When polar orthorhombic (Pca21) Hf0.5Zr0.5O2 with Y on 6.25% of the cation sites and H on 3.12% of the anion sites (stress-free, one quasi-random Hf15Zr15Y2O62H2 cell, single domain, axis 1 the long one and 3 along the polarization as counted from fluorite) is calculated with HSE06 hybrid DFT (remark: not checked against measurements), the elastic modulus C11 is 353 GPa, the elastic modulus C22 is 399 GPa, the elastic modulus C33 is 395 GPa, the elastic modulus C23 is 130 GPa, the elastic modulus C13 is 103 GPa and the elastic modulus C12 is 136 GPa.
When Si/Ce co-substituted Pca2₁ ZrO2 (Si on 3.12% of cation sites, Ce on 3.12% of cation sites) (stress-free, one quasi-random Zr30SiCeO64 cell, single domain, axis 1 the long one and 3 along the polarization as counted from fluorite) is calculated with HSE06 hybrid DFT (remark: not checked against measurements), the elastic modulus C11 is 294 GPa, the elastic modulus C22 is 381 GPa, the elastic modulus C33 is 388 GPa, the elastic modulus C23 is 129 GPa, the elastic modulus C13 is 88 GPa and the elastic modulus C12 is 113 GPa.
When Ge/Ce co-substituted Pca2₁ ZrO2 (Ge on 3.12% of cation sites, Ce on 3.12% of cation sites) (stress-free, one quasi-random Zr30GeCeO64 cell, single domain, axis 1 the long one and 3 along the polarization as counted from fluorite) is calculated with r2SCAN meta-GGA (remark: not checked against measurements), the elastic modulus C11 is 317 GPa, the elastic modulus C22 is 376 GPa, the elastic modulus C33 is 377 GPa, the elastic modulus C23 is 129 GPa, the elastic modulus C13 is 97 GPa and the elastic modulus C12 is 123 GPa.
When polar orthorhombic (Pca21) Hf0.25Zr0.75O2 with Sr on 6.25% of the cation sites and compensating vacancies on 3.12% of the O sites (stress-free, one quasi-random Zr23Hf7Sr2O62 cell, single domain, axis 1 the long one and 3 along the polarization as counted from fluorite) is calculated with r2SCAN meta-GGA (remark: not checked against measurements), the elastic modulus C11 is 329 GPa, the elastic modulus C22 is 339 GPa, the elastic modulus C33 is 348 GPa, the elastic modulus C23 is 112 GPa, the elastic modulus C13 is 102 GPa and the elastic modulus C12 is 126 GPa.
When Ba-doped polar orthorhombic HfO2 (Pca2₁) with Ba on 6.25% of cation sites and charge-compensating vacancies on 3.12% of O sites ((111) film at -2% biaxial strain, one quasi-random Hf30Ba2O62 cell, single domain, axis 1 the long one and 3 along the polarization as counted from fluorite) is calculated with DFT (PBEsol) (remark: not checked against measurements), the elastic modulus C11 is 369 GPa, the elastic modulus C22 is 304 GPa, the elastic modulus C33 is 305 GPa, the elastic modulus C23 is 83 GPa, the elastic modulus C13 is 103 GPa and the elastic modulus C12 is 132 GPa.
When Y-doped polar orthorhombic HfO2 (Pca2₁) with Y on 12.5% of cation sites and charge-compensating vacancies on 3.12% of O sites ((001) film at -2% biaxial strain, one quasi-random Hf28Y4O62 cell, single domain, axis 1 the long one and 3 along the polarization as counted from fluorite) is calculated with r2SCAN+rVV10 (remark: not checked against measurements), the elastic modulus C11 is 407 GPa, the elastic modulus C22 is 402 GPa, the elastic modulus C33 is 428 GPa, the elastic modulus C23 is 154 GPa, the elastic modulus C13 is 142 GPa and the elastic modulus C12 is 196 GPa.